| compound | space group | functional | result |
|---|---|---|---|
| GaGeS | R-3m | r2SCAN+rVV10 | bulk modulus 42 GPa |
| C9H12BrN3O4S | P-1 | r2SCAN+rVV10 | nearest neighbours (C–H) 1.08 Å; nearest neighbours (C–O) 1.22 Å; nearest neighbours (C–N) 1.30 Å; nearest neighbours (C–C) 1.35 Å; nearest neighbours (O–S) 1.43 Å; nearest neighbours (C–Br) 1.90 Å |
| Sc3Au2Al4 | C2/m | DFT (r2SCAN) | colour CIELAB (L*) 75; colour CIELAB (a*) 1; colour CIELAB (b*) 8; colour CIELAB (C*) 8 |
| GdY2Cu3In3 | Amm2 | DFT (r2SCAN) | states at the Fermi level 0.40 per eV per atom |